Computed values

compound, space group, functional, average DOS within approximately ±0.2 eV of the Fermi level [states/eV per atom], arithmetic mean of the Voigt and Reuss shear moduli [GPa], Young's modulus (Voigt–Reuss–Hill average) [GPa], elastic stiffness c11 [GPa], elastic stiffness c12 [GPa], elastic stiffness c13 [GPa]
hexagonal Zn3Ga2RuLu3, P-62m, HSE06, 0.685, 35.28, 92.55, 123.9, 54.57, 70.27